DFT results

We ran DFT (r2SCAN) on the (0001) facet of Ru₂B₃ (space group P6₃/mmc) (terminated by B over Ru, B and B and, on the other side, terminated by Ru over B and B) and found that its mean surface energy is 3.82 J/m² and its mean tensile surface stress averaged over directions is -1.0 N/m.